Computed values

Compound & Space group & Theory & Result \\
\hline
Ca₃(PO₄)₂ & R-3, no. 148 & r2SCAN & net magnetization 0.00 μB/atom \\
CdIn4P4Se & R3m & HSE06 & mean atomic volume 26.3 Å³/atom \\
LaMo₂O₆ & P2₁, no. 4 & derived from displacements and Berry phases for the dielectric response (r2SCAN+U) & lowest polar phonon frequency 70 1/cm \\
CrSiS₃ & R-3, no. 148 & r2SCAN+rVV10 & phonon MFP at 50% of cumulative κL at 300 K from the Boltzmann transport equation with r2SCAN 127.6 nm; r2SCAN BTE 4ph share of heat-carrying phonon scattering at T = 300 K 4.0 % \\
Cu2B2SeS3 & C2 & MPB, on r2SCAN+rVV10 with the gap of HSE06 & minimum pitch between two waveguides at 1550 nm 1374 nm \\
Sm₂Dy₃Ge₄ & P2₁/c, no. 14 & phonons alone in r2SCAN, at 300 K & electron λ_mfp (300 K, r2SCAN) 2.7 nm \\
U₂IrC₂ & I4/mmm, no. 139 & r2SCAN & net magnetization 0.53 μB/atom \\
ordered Mg₀.₂Zn₀.₈O & Cmc2₁, no. 36 & r2SCAN & ε∞ 3.89; minimum optical phonon frequency at q = 0 101 1/cm; highest optical phonon frequency for q → 0 including the nonanalytic term 634 1/cm; mean infrared-active phonon frequency 396 1/cm \\
LaY3S6 & P21/m & G0W0@r2SCAN & G₀W₀ valence-band complexity factor 1.4; minimum directional hole effective mass (G₀W₀) 0.34 m_0; G0W0 hole effective mass along the heaviest direction 1.76 m_0; assured hole complexity factor (G0W0) 1.4; assured hole DOS mass mdh from single-shot GW 0.90 m_0 \\
MoRh₅ & P-62m, no. 189 & r2SCAN & formation enthalpy -0.17 eV/atom \\
Ru4Rh5 & R-3m & r2SCAN & mass density 12.44 g/cc; energy relative to the most stable decomposition products 10 meV/atom; cohesive energy per atom 5.82 eV/atom; Fermi-level density of states 1.02 per eV per atom \\
Ti₆MoCo₅ & Immm, no. 71 & r2SCAN & mass density 6.86 g/cc; energy relative to the most stable decomposition products 10 meV/atom; cohesive energy per atom 5.13 eV/atom; Fermi-level density of states 0.50 per eV per atom \\
PdAsSe & P213 & r2SCAN+rVV10, from the Fermi surface & average unscreened plasma frequency 3.61 eV \\
(01-18)-oriented Mg₃Rh₄Sb surface & R-3m, no. 166 & r2SCAN & workfunction 4.36 eV \\
Rb₃Se₂S & P-62m, no. 189 & Boltzmann equation in the hybrid HSE06 & mean relative phonon linewidth at 300 K (BTE, HSE06) 7.20 % \\
ordered Mg₀.₅Zn₀.₅Te₀.₅S₀.₅ & R3m, no. 160 & HSE06 & calculated minimum vertical gap between the valence and conduction bands 2.42 eV \\